[DFT (r2SCAN)] orthorhombic Mg5Pd2Y (space group Immm, no. 71): Y-site Vzz = 9.48 ×10²¹ V/m², EFG asymmetry (Y) = 0.06, Pd-site Vzz = -2.58 ×10²¹ V/m², EFG asymmetry (Pd) = 0.04, magnitude of the Pd quadrupole coupling constant = 41.1 MHz, Pd NQR frequency ν_NQR (highest line) = 12.3 MHz
[DFT (r2SCAN)] rhombohedral CClNa3O3 (space group R-3c, no. 167): Na-site Vzz = 0.77 ×10²¹ V/m², EFG asymmetry (Na) = 0.47, magnitude of the Na quadrupole coupling constant = 1.93 MHz, Na NQR frequency ν_NQR (highest line) = 1.00 MHz, C-site Vzz = 3.21 ×10²¹ V/m², EFG asymmetry (C) = 0.00